Computed values

Pt5Rh [P4/mmm] was studied in PET-OMat-S (machine-learned potential) (remark: without LO-TO splitting), where its highest-frequency Γ mode without LO–TO splitting equals 201 1/cm. Within SevenNet-0 (machine-learned potential), RuNi2AgAl4 [P4/mmm] is found to have a cell volume per atom of 13.4 Å^3/atom. Within r2SCAN, orthorhombic rubidium indium gallium hydride (Rb2InGaH4) [No. 38] (in the unit cell of K2InGaH4) (remark: doubtful: two programs disagree under PBEsol) is found to have a mean high-frequency relative permittivity of 5.315 and a n_avg (long-wavelength limit, mean over directions) of 2.305. tetragonal strontium phosphide (Sr2P) [No. 141] was studied in HSE06, where its theoretical VBM–CBM gap equals 0.00 eV. orthorhombic magnesium lutetium oxide (MgLu2O4) [No. 74] was studied in PBEsol, where its bulk elastic modulus equals 142 GPa. cubic intermetallic Nb2MoIr [No. 225] was studied in PET-OMAD-S (machine-learned potential), where its cell volume per atom equals 16.0 Å^3/atom. Within r2SCAN, 3R-WS2 [No. 160] ([11-20]–[1-100] shear strain: +2.4%) is found to have a theoretical minimum direct band gap of 2.057 eV. Experiment gives unstrained WS2 (3R, R3m) a smallest direct gap of 2.06 eV (77 K, A exciton transition energy, exciton binding not added). Within PET-OMat-S (machine-learned potential), HfMo3Zr2C2N4 [Amm2] is found to have a Γ-point frequency of the computational cell's topmost phonon branch of 699.8 1/cm.